hybrid DFT (HSE06) gives HfMnO₆Sr₂ in C2/m a calculated min. direct gap of 3.48 eV and a calculated fundamental gap including spin–orbit effects of 3.48 eV.
DFT (r2SCAN) predicts that Ni5Rh2Pt5 in C2/m has an enthalpy of formation of -0.08 eV per atom.
DFT (r2SCAN) gives Cu6Zn5 in Immm a dip position in the reflection spectrum of 440 nm and a R_min at the reflectivity dip of 53 %.
hybrid DFT (HSE06) predicts that RaMnO2 in P3121 has a calculated electronic band gap of 2.27 eV.
DFT (r2SCAN) gives AgPd₈Sn₂ in Immm an absorption cross section per particle volume (C_abs/V) for a small sphere immersed in water, 400 to 700 nm of 21 μm²/μm³ and an absorption cross section per particle volume (C_abs/V) for a small sphere immersed in water, 700 to 1350 nm of 4.9 μm²/μm³.
DFT (r2SCAN) predicts that Ir₃La₂RhSn₄ in P-4m2 has an imaginary part of the interband dielectric function at 3 eV of 10 and an imaginary part of the interband dielectric function at 5 eV of 7.2.
DFT (r2SCAN) predicts that CaFeB4 in Pbam has a V_zz at the Ca nucleus of -0.85 ×10²¹ V/m², a (V_xx − V_yy)/V_zz at the Ca site of 0.53, a size of the Ca NMR quadrupolar coupling C_Q of 0.840 MHz, a highest NQR transition frequency for Ca of 0.175 MHz, a V_zz at the Fe nucleus of 4.31 ×10²¹ V/m² and a (V_xx − V_yy)/V_zz at the Fe site of 0.98.
DFT (r2SCAN) gives KV2AsO8 in C2/m a volume of 14.6 Å^3/atom.
DFT (r2SCAN) predicts that Pd2Pt2In in C2/c has a modulus of rigidity (G) of 47.8 GPa, an elastic modulus of 132 GPa, a Poisson's ratio of 0.39, a density ρ of 15 g cm⁻³, a bulk modulus (K) of 193 GPa and a universal anisotropy index A^U of 0.63.
hybrid DFT (HSE06) gives CaMnO₆Te in P-31c a calculated min. direct gap of 4.32 eV and a calculated fundamental gap including spin–orbit effects of 4.32 eV.
hybrid DFT (HSE06) predicts that AgBr₆CeCs in P-31c has a calculated min. direct gap of 1.90 eV, a calculated fundamental gap including spin–orbit effects of 1.69 eV and a calculated lowest direct bandgap including spin-orbit interaction of 1.69 eV.
hybrid DFT (HSE06) gives Ag₄Se₈Sn₃ in R-3m a calculated electronic band gap of 0.00 eV.
r2SCAN+rVV10 predicts that IOTl₃ in P6₃/mmc has a number of 6s electrons per thallium atom in filled states of 1.7, a thallium 6s band centre (filled states only, valence band top at zero) of -4.24 eV, a number of 6p electrons per thallium atom in filled states of 0.9, a thallium 6p band centre (filled states only, valence band top at zero) of -3.09 eV, a number of 2p electrons per oxygen atom in filled states of 4.9 and an oxygen 2p band centre (filled states only, valence band top at zero) of -2.13 eV.
r2SCAN+U+rVV10 predicts that Cl₆InNiTl in P312 has an energy separation to the next valence band of the same spin of 0.11 eV.
DFT (r2SCAN) predicts that AlCo₄Ti in F-43m has a dip position in the reflection spectrum of 500 nm and a R_min at the reflectivity dip of 55 %.
DFT (r2SCAN) predicts that Ca2AuZn4Ga3 in P-4m2 (remark: metallic, and in good metals electrons carry most of the heat) has a Pugh ratio (K/G) of 2.65, a longitudinal speed of sound of 3.98 km s⁻¹, a shear sound velocity of 1.99 km s⁻¹, an average elastic wave velocity v_m of 2.24 km s⁻¹, a θ_Debye of 249 K and a minimum lattice thermal conductivity of 0.62 W m⁻¹ K⁻¹.
DFT (r2SCAN) gives NTaTi in Pnma (remark: metallic, and in good metals electrons carry most of the heat) a Pugh ratio (K/G) of 2.12, a longitudinal speed of sound of 6.02 km s⁻¹, a shear sound velocity of 3.24 km s⁻¹, an average elastic wave velocity v_m of 3.62 km s⁻¹, a θ_Debye of 461 K and a minimum lattice thermal conductivity of 1.3 W m⁻¹ K⁻¹.
DFT (r2SCAN) predicts that AuGa₈Zn₂ in C2/m has a hyperbolic spectral bandwidth Δ(ħω) of 0.00 eV and an interband ε_2 averaged over 800–2500 nm of 73.
DFT (r2SCAN) predicts that BaF₆ScTl in P312 has an ab-plane hole mass of 9.0 m₀ and a hole mass parallel to the c-axis of 9.4 m₀.
DFT (r2SCAN) predicts that Zr4NiGe in I422 has a bare plasma frequency ω_pl of 2.98 eV, a Fermi-surface rms average of v_F of 2.62 ×10⁵ m/s, a resistivity–mean free path product (ρλ) of 15.7 ×10⁻¹⁶ Ω m², a minimum plasma frequency of 2.78 eV, an ω_p,max of 3.34 eV and a product of bulk resistivity and mean free path (ρ_0λ) along the optimal axis of 14.0 ×10⁻¹⁶ Ω m².
r2SCAN+rVV10 predicts that Gd6CoTe2 in P-62m has a magnetic moment on the cobalt atom of -1.27 μ_B and a magnetic moment on the tellurium atom of -0.05 μ_B.
hybrid DFT (HSE06) predicts that F₂NaNbO₂ in P2₁/c has a calculated min. direct gap of 5.10 eV and a calculated fundamental gap including spin–orbit effects of 4.98 eV.
r2SCAN+rVV10 predicts that AgB₂Cl₈Rb in R-3 has an E(VB) − E(VB−1) of 0.07 eV.
In experiments on HgGa2S4 (I-4), the band gap is 2.84 eV (300 K, same data interpreted as direct gap, unpolarized, optical measurements). r2SCAN with spin–orbit coupling gives defect chalcopyrite HgGa2S4 in I-4 a r2SCAN gap with SOC of 2.04 eV.
r2SCAN+rVV10 predicts that Ra2ZrSe4 in I4/mmm has a m_e* of 0.26 m₀.
DFT (r2SCAN) predicts that Cu₂MgZr₂ in P4/mbm has a minimum Cu–Cu interatomic distance of 2.56 angstrom, a Zr–Cu nearest-neighbor distance of 2.71 angstrom and a Mg–Cu nearest-neighbor distance of 2.91 angstrom.
DFT (r2SCAN) predicts that CeCo4B4-type erbium rhodium boride has a V_zz at the Rh nucleus of -3.00 ×10²¹ V/m², a (V_xx − V_yy)/V_zz at the Rh site of 0.49, a V_zz at the B nucleus of -0.43 ×10²¹ V/m², a (V_xx − V_yy)/V_zz at the B site of 0.48, a size of the B NMR quadrupolar coupling C_Q of 0.423 MHz and a highest NQR transition frequency for B of 0.220 MHz.
DFT (r2SCAN) predicts that CsSb(SO4)F2 in Pna21 has a distance to the convex hull of 0.0 meV/atom, a cohesive energy E_c of 4.16 eV per atom, a density ρ of 4.15 g cm⁻³ and an E_form (SOC) of -2.014 eV per atom.
DFT (r2SCAN) predicts that PtSc₂Zn₁₆ in R3m has an imaginary part of the interband dielectric function at 0.5 eV of 143, an imaginary part of the interband dielectric function at 0.75 eV of 70, an imaginary part of the interband dielectric function at 1 eV of 42, an imaginary part of the interband dielectric function at 1.25 eV of 28, an imaginary part of the interband dielectric function at 1.5 eV of 21 and an imaginary part of the interband dielectric function at 2 eV of 20.
DFT (r2SCAN) predicts that Ge₆Ta₅Ti₅ in Amm2 has a ρλ along the worst axis of 40.7 ×10⁻¹⁶ Ω m².
DFT (r2SCAN) gives AlSrZn₃ in I4mm an orbital-resolved DOS at E_F for Sr 4d (eV⁻¹ per Sr atom) of 0.73, an orbital-resolved DOS at E_F for Zn 3d (eV⁻¹ per Zn atom) of 0.010 and an orbital-resolved DOS at E_F for Al 3p (eV⁻¹ per Al atom) of 0.62.
DFT (r2SCAN) predicts that In₃Sb₃Zr₁₀ in P-62m has a g(E_F) of 0.48 per eV per atom.